Q: What does HLE17 give for Crᵢ⁰ in CrTl₂AgCl₆ (space group C2/m, #12) (30-atom cell)?
A: The total magnetic moment per cell is 15 Bohr magnetons and the largest local magnetic moment (spin contribution) is 3.852 Bohr magnetons.

Q: What does r2SCAN meta-GGA give for the (100) surface of Pd4Ge (space group Cmmm) (6.0 Å film) (remark: doubtful)?
A: The electronic DOS in a window of about ±0.2 eV centered on the Fermi energy is 0.472 states/eV per atom.